Computed values

TASK gives C on O's site near the interface of amorphous Al2O3 on bixbyite In2O3(001) (6.2 Å into the bixbyite In2O3 from interface 1) (remark: one site in one model; shallow levels aren't counted; a nearby site is lower; a lower state of another sort isn't counted; includes a wider rearrangement of the stack; its depth differs with its charge) a stable defect charge at EF = 0, with EF measured from the VBM of bixbyite In2O3 of 6 e and a charge state of lowest formation energy with EF at the CBM of In2O3 in the bixbyite structure of 2 e.